DFT results

formula; space group; system; functional; result
LiLa2AsO6; R-3; -; HSE06; "calculated least direct gap 6.25 eV; density 6.65 g/cm³; energy above competing phases 36 meV/atom"
Zr2CO; P4/mmm; -; r2SCAN; volume 12.5 Å³ per atom
Sn₃LiNa₂N₃; Cmc2₁, orthorhombic; -; r2SCAN+rVV10; "density 4.97 g/cm³; energy above competing phases 24 meV/atom; cohesive energy 3.43 eV/atom"
Ni₈Fe₇Ge₈; F4̄3m, cubic; elements: metals; r2SCAN; energy of the cheapest swap of two unlike atoms 1.20 eV
Zn₂Li₃SbO₆; C2/m, monoclinic; -; r2SCAN; "shear modulus 60 GPa; Young's modulus 154 GPa"
(100)-oriented Fe₆Y₁₇SbO₃₆ surface; P1, triclinic; -; r2SCAN; surface energy 1.08 J/m²
(0001)-oriented layered CrLiO₂ surface; -; -; r2SCAN; surface energy 1.15 J/m²
Al₆MgSiAs₈; Pmn2₁, orthorhombic; -; r2SCAN; energy of formation -0.56 eV per atom
ordered W₀.₅Mo₀.₅O₃; P2₁, monoclinic; -; r2SCAN+rVV10; volume 12.7 Å³ per atom
AlLuO₃; Pnma, orthorhombic; -; PBEsol; "shear modulus 121 GPa; Young's modulus 304 GPa"
Ag₂KSbS₄; I4̄2m, tetragonal; -; r2SCAN+rVV10; energy of formation -0.48 eV per atom
(110)-oriented Pt₈Ba₁₆O₂₃Se surface; Amm2, orthorhombic; -; r2SCAN; surface energy 1.63 J/m²